Simulation summary

| crystal | space group | case | theory | remark | result |
|---|---|---|---|---|---|
| wurtzite GaN | P63mc | B on Ga's site next to Fe on Ga's site, charge 0, spin 5/2, about C1 symmetry, nucleus: B with 4 N at 1.65 to 1.68 Å, part of the defect, 3.12 Å from the atom with the most spin | HSE06 | - | ¹¹B quadrupolar coupling constant CQ 0.13 MHz; Voronoi spin population of the atom 0.009 electrons; spin-up minus spin-down s occupation in the atom's PAW sphere 0.001 electrons; Np↑ − Np↓ in the atom's PAW sphere 0.003 electrons |
| NH2/NH-terminated β-Si3N4(0001) (6.0 and 6.0 nm⁻², respectively) | - | reaction N-H* + AlBr3 → N-AlBr2* + HBr (first ligand exchange), computational cell spanning 1.50 nm^2 | HSE06-D3(BJ)//r2SCAN+rVV10 with a ωB97M-V cluster correction | r2SCAN+rVV10 missed its lab check on barriers; a higher saddle may lie on the way; the saddle may be that of another motion | E_act (adsorbed reactants → TS) 1.41 eV; transition-state energy relative to the separated reactants -1.09 eV; reverse activation barrier from an intermediate 0.36 eV; overall barrier height including desorption, max(Ej − Ei) over all states i and later states j 1.74 eV |
| the reaction cyclo[CH(O)CHCH2CH2CHCH]* → cyclo[CH(O)CHCHCH2CHCH]* + H* on Rh(100) | - | - | r2SCAN+rVV10//rev-vdW-DF2 | not checked against measurements | energy of reaction with all species adsorbed separately -0.60 eV |
| anatase TiO2 | I41/amd | Mg on Ti's site next to Y on Ti's site, in its lowest form at each charge | DD-r2SCAN | not checked against measurements | minimum eigenvalue of the elastic dipole tensor P(q = -1), electron chemical potential at the VBM (positive for a defect that expands the host) 24.5 eV; median eigenvalue of Pij for q = -1 and EF = Ev (positive = lattice expansion) 26.0 eV; maximum eigenvalue of the elastic dipole tensor Pij for q = -1 and EF = E_VBM (positive = expansive) 27.9 eV |